Within r²SCAN+rVV10, Pm2SnI2 (space group R-3m, rhombohedral) is found to have a ΔE_f of -1.35 eV atom⁻¹. Within r²SCAN+rVV10, a (001)-oriented surface of Ba5Si3 (space group I4/mcm, tetragonal) is found to have a work function of 3.09 eV. Within PET-MAD corrected by r²SCAN, by classical dynamics, CaPtH6 (space group R-3m, rhombohedral) is found to have an E_a for H diffusion (2% H-site vacancies, DFT-corrected MLIP-MD) of 0.08 eV. Within r²SCAN+rVV10, a (121)-oriented surface of BeInF3 (space group Pbcm, orthorhombic) (remark: perhaps lowered by a distortion) is found to have an E_surf of 0.25 J/m2. Within PET-MAD, by classical dynamics, LaPaF8 (space group P422, tetragonal) (element: F, temperature: 800, vacancies: 0) (remark: an upper limit) is found to have a log₁₀ of the fluorine tracer diffusion coefficient D* (or its upper limit) in the pristine crystal at 800 K, from MD with a universal interatomic potential of -7.80 cm²/s and a log₁₀ σ_ion of F (value or upper limit, 800 K, perfect crystal, uMLIP-MD) of -2.69 S/cm. Within r2SCAN meta-GGA, Ba2DyCu3O6 (space group P4/mmm) is found to have a ΔE_f of -2.14 eV atom⁻¹. LiMgAlF6 (space group P312, trigonal) was studied in r2SCAN meta-GGA, where its area-averaged γ of the equilibrium crystal shape (ECS) equals 0.55 J/m2, its relative area of the most exposed facet family in the Wulff construction equals 41 %, its flatness of the Wulff polyhedron equals 2.5, its Wulff shape elongation equals 1, its Wulff crystal sphericity equals 0.82 and its E_form (5 nm NP) equals -3.641 eV atom⁻¹. Within Band-to-band tunnelling model with HSE06 gap and PBE momentum matrix elements, a cubic (3C) GaN layer with a thickness of 10 µm and a doping density of 7 × 10¹⁵ cm⁻³ (remark: an upper limit) is found to have a tunneling current density at breakdown (log10) of -20 A/cm². Within DFT (PBEsol), InP on Ge at +1.8% strain, cation first, with Si–Al pairs is found to have a barrier layer strain (absolute value) of 1.72 %. A (0001)-oriented surface of LaAlSi2 (space group P-3m1, trigonal) was studied in r2SCAN meta-GGA, where its work function equals 4.30 eV. Within r2SCAN meta-GGA, TaPtAl (space group F-43m, cubic) is found to have a cell volume per atom of 18.3 A^3/atom. Within DFT (PBEsol), the AlSb-on-In2PAs stack (In2PAs strain −1%, cation-first sequence) is found to have a barrier layer strain (absolute value) of 3.82 %. Within r²SCAN+rVV10, the (001) surface of CsRu2P2 (space group I4/mmm) is found to have a work function of 0.84 eV. Within r²SCAN+rVV10, Pd2Pb2Ge (space group Pnnm, orthorhombic) is found to have a theoretical density of 11.05 g/cm^3, an energy relative to the most stable decomposition products of 29 meV atom⁻¹, an atomization energy per atom of 4.13 eV atom⁻¹ and a total density of states (TDOS) at E_F of 0.42 per eV per atom. Within VASP (PBE, half hole), the HO–Si–NH–Si(CH2)(O)–CH3 dimer configuration (strain = +0.5%) is found to have a Si 2p XPS shift of the left-hand atom of 1.54 eV and a shift in 2p binding energy of the Si atom on the right of 2.16 eV. 6R-PbI2 (space group R-3m) was studied in rev-vdW-DF2, where its theoretical density equals 5.97 g/cm^3 and its energy relative to the most stable decomposition products equals -632 meV atom⁻¹. In the lab, PbI2 (hexagonal (brucite type), P-3m1) shows a density of 6.16 g/cm³.